DFT results

DFT-r2SCAN gives VN [Fm-3m] (in shear on (111) along [11-2], other stresses relaxed) (remark: in r2SCAN the structure is unstable, or nearly so, even before it's strained) a small-strain shear modulus of 198 GPa. DFT-r2SCAN gives nickel monoaluminide (NiAl) [Pm-3m, #221] (fully relaxed (112)[11-1] shear deformation) a small-strain shear modulus of 55 GPa. DFT-r2SCAN gives AuSn [P63/mmc, #194] (NiAs structure, sheared on the (10-10) plane in the [-12-10] direction, all other stresses zero) a small-strain shear modulus of 16.2 GPa. DFT-r2SCAN predicts that cobalt monosilicide (CoSi) [P213, #198] (B20 structure, (001)[100] shear, other stresses relaxed) has a small-strain shear modulus of 136 GPa.